Formula & System & Functional & Remark & Result \\
\hline
the aqueous cleavage of the Si-Ge bond of SiH2(GeH3)-GeH3 (a cluster model of SiGe) by H2F3⁻ & 3 further explicit waters, etchant at 1 mol/L, associative path & r2SCAN-D4/SMD//B3LYP-D4 & this method missed its lab check; the change with temperature is unreliable; ωB97M-V's barriers for Ge and SiGe are far above those from measured etch rates & log10 of the Eyring rate per bond in s⁻¹ (80 °C, 1 mol/L of etchant) -1.5 \\
the aqueous cleavage of the Si-O bond of Si(CH2Cl)(OH)2-OSiH3 (a cluster model of a low-k film or a silane's monolayer) by water & 3 further explicit waters, in pure water, associative path & ωB97M-V/C-PCM//B3LYP-D4 & this method missed its lab check; the change with temperature is unreliable & log10 of the Eyring rate per bond in s⁻¹ (80 °C, in pure water) -3.1; log10 of the Eyring rate per bond in s⁻¹ (160 °C, in pure water) -2.0 \\
cleavage by aqueous H$_3$PO$_4$ of the Si–N bond of Si(OH)$_2$-NH in cyclic Si(OH)$_2$NH(SiH$_2$NH)$_2$, a cluster model for silicon nitride & 3 extra explicit H2O, [etchant] = 1 M, associative pathway & r2SCAN-D4/SMD//B3LYP-D4 & this method missed its lab check; the change with temperature is unreliable; ωB97M-V's Si-N barriers are far below those from measured etch rates & log10 of the Eyring rate per bond in s⁻¹ (80 °C, 1 mol/L of etchant) 7.3; log10 of the Eyring rate per bond in s⁻¹ (160 °C, 1 mol/L of etchant) 6.3 \\
reaction of H$_3$PO$_4$ with GeCl(OH)$_2$–OGeH$_3$ (model compound for GeO$_2$) that cleaves the Ge–O linkage in aqueous solution & 3 extra explicit H2O, [etchant] = 1 M, associative pathway & ωB97M-V/C-PCM//B3LYP-D4 & this method missed its lab check; the change with temperature is unreliable; rough, as its top isn't a saddle & log10 of the Eyring rate per bond in s⁻¹ (80 °C, 1 mol/L of etchant) 2.4; log10 of the Eyring rate per bond in s⁻¹ (160 °C, 1 mol/L of etchant) 2.1 \\